aqueous deprotonation with ligand loss [Co(C2H6O7P2)(H2O)4]⁺ → [Co(C2H5O7P2)(H2O)3] + H2O + H⁺, ligand, in any protonation state: 1-hydroxyethane-1,1-diphosphonate by ωB97M-V/SMD//B3LYP-D4 with no outer waters and a literature proton hydration energy (remark: this method missed its lab check; the method's mean absolute error on like measurements is 4.1 log units; a ligand is largely a radical, so the oxidation state is only formal) => dissociation constant (pKa, 25 °C) -4.9, standard free energy of reaction (ΔG°_r, 25 °C) -28.1 kJ/mol